Q: What does r2SCAN+U give for NiSeO4 in Cmcm?
A: The mean Bader charge (Ni) is 1.44 e, the mean Bader charge (Se) is 2.98 e and the mean Bader charge (O) is -1.11 e.

Task: estimate the r2SCAN+rVV10 result for YSrSe2 in R-3m.
Answer: mean Bader charge (Sr) 1.40 e, mean Bader charge (Y) 1.77 e and mean Bader charge (Se) -1.59 e

Task: estimate the r²SCAN result for Zn5Cu4 in I4/mmm.
Answer: mean Bader charge (Cu) -0.12 e and mean Bader charge (Zn) 0.09 e

Task: estimate the r²SCAN result for Al2NiSi in P-3m1.
Answer: mean Bader charge (Ni) -2.31 e, mean Bader charge (Al) 1.79 e and mean Bader charge (Si) -1.26 e

Q: What does r²SCAN give for La2Fe3Al9 in C2/c?
A: The mean Bader charge (La) is 1.18 e, the mean Bader charge (Fe) is -1.70 e and the mean Bader charge (Al) is 0.31 e.

Q: What does r2SCAN+rVV10 give for Pu2Tl3NaSe6 in C2/m?
A: The mean Bader charge (Na) is 0.86 e, the mean Bader charge (Tl) is 0.56 e, the mean Bader charge (Pu) is 1.80 e and the mean Bader charge (Se) is -1.02 e.

Task: estimate the r2SCAN+rVV10 result for C13H16Cl3NO7 in P-1.
Answer: mean Bader charge (C) 0.66 e, mean Bader charge (H) 0.10 e, mean Bader charge (O) -1.20 e, mean Bader charge (N) -1.30 e and mean Bader charge (Cl) -0.16 e

Q: What does r²SCAN give for Ga2Pt2Ti in Pmmn?
A: The mean Bader charge (Ti) is 1.59 e, the mean Bader charge (Pt) is -1.38 e and the mean Bader charge (Ga) is 0.59 e.